Calculated properties

r²SCAN+rVV10//rev-vdW-DF2 run on the reaction Mo(CO)6* + O* → Mo(CO)5* + CO2* on Mo(110) (remark: the same calculation in rev-vdW-DF2 missed its lab check; a lower path, on which other bonds change too, may exist) finished: activation barrier from the separately adsorbed reactants = 1.87 eV
r²SCAN+rVV10//rev-vdW-DF2 run on step from cyclo[C(CHCH3)CHCHCHCH]* and O* (initial state) to cyclo[C(CHCH2)CHCHCHCH]* and OH* (final state) on the Ru(0001) facet (remark: the same calculation in rev-vdW-DF2 missed its lab check) finished: activation barrier from the separately adsorbed reactants = 1.58 eV